Simulation summary

HISS run on BaRh2In9 (space group P6/mmm) finished: density of states within about 0.4 eV of the Fermi level = 0.186 states/eV per atom